{"compound": "InP", "space_group": "F-43m", "system": "ordered alloy with C on 1 of 8 In sites, neutral In7CP8 cell of symmetry R3m, in tension along [111], other stresses relaxed", "method": "r²SCAN", "remark": "the cell distorts with no load, and only one orientation of that was followed", "smallest indium–phosphorus separation at maximum stress between atoms that were neighbours at zero strain [angstrom]": 2.45, "longest In-P distance at maximum stress among pairs that are neighbours in the undeformed lattice [angstrom]": 2.97, "smallest carbon–phosphorus separation at maximum stress between atoms that were neighbours at zero strain [angstrom]": 1.84, "longest C-P distance at maximum stress among pairs that are neighbours in the undeformed lattice [angstrom]": 1.84}